Simulation summary

Within r²SCAN, V12CrGe3 (space group Pmmm) is found to have a nearest neighbours (V–V) of 2.25 Å, a nearest neighbours (V–Cr) of 2.59 Å and a nearest neighbours (V–Ge) of 2.63 Å.
orthorhombic PdIrMg4La2 (space group No. 38) was studied in r²SCAN, where its nearest neighbours (Mg–Ir) equals 2.76 Å, its nearest neighbours (Mg–Pd) equals 2.79 Å, its nearest neighbours (La–Pd) equals 2.97 Å and its nearest neighbours (La–Ir) equals 3.03 Å.
rhombohedral SnGa6Ag8 (space group No. 148) was studied in r²SCAN, where its nearest neighbours (Ag–Ga) equals 2.67 Å, its nearest neighbours (Ag–Ag) equals 2.84 Å and its nearest neighbours (Ag–Sn) equals 3.00 Å.
Within r²SCAN+rVV10, rhombohedral In3MgY3Te8 (space group No. 166) is found to have a nearest neighbours (Mg–Te) of 2.99 Å, a nearest neighbours (Y–Te) of 3.06 Å and a nearest neighbours (In–Te) of 3.17 Å.
Within r²SCAN, tetragonal Ga2Rh3Ta (space group No. 123) is found to have a nearest neighbours (Rh–Ga) of 2.57 Å and a nearest neighbours (Ta–Rh) of 2.80 Å.
Within r²SCAN+rVV10, monoclinic KN2H6Cl (space group No. 15) is found to have a nearest neighbours (N–H) of 1.02 Å, a nearest neighbours (H–Cl) of 2.43 Å and a nearest neighbours (K–N) of 2.91 Å.
monoclinic ZrPb3Na2Te6 (space group No. 12) was studied in r²SCAN+rVV10, where its nearest neighbours (Zr–Te) equals 2.93 Å, its nearest neighbours (Pb–Te) equals 3.13 Å and its nearest neighbours (Na–Te) equals 3.16 Å.
Within r²SCAN, Ti5FeIr4 (space group P4/mmm) is found to have a nearest neighbours (Ti–Fe) of 2.56 Å and a nearest neighbours (Ti–Ir) of 2.68 Å.